DFT results

According to DFT (r2SCAN), Ag<sub>2</sub>ZnAl in #123 has a formation energy of -0.02 eV per atom. According to r²SCAN+rVV10, LiPtI<sub>4</sub> in #14 has a formation energy of -0.54 eV per atom. According to DFT (r2SCAN), Sr<sub>2</sub>IrZn<sub>3</sub>Sn<sub>4</sub> in #115 has a formation energy of -0.37 eV per atom. At the r²SCAN+rVV10 level, CsRbPb<sub>2</sub>Sb<sub>2</sub> in #156 shows a formation energy of -0.43 eV per atom. When (NH4)2PtCl6 (Fm-3m) is measured, the formation enthalpy is -984 kJ/mol (cubic). At the r²SCAN+rVV10 level, (NH4)2PtCl6 in Fm-3m, cubic shows a formation energy of -0.75 eV per atom. At the DFT (r2SCAN) level, Ba<sub>2</sub>NpTaO<sub>6</sub> in #12 shows a formation energy of -3.31 eV per atom. At the DFT (r2SCAN) level, BaSrCa<sub>5</sub> in #15 shows a formation energy of 0.06 eV per atom. According to DFT (r2SCAN), Ba<sub>4</sub>Ag in #87 has a formation energy of -0.09 eV per atom.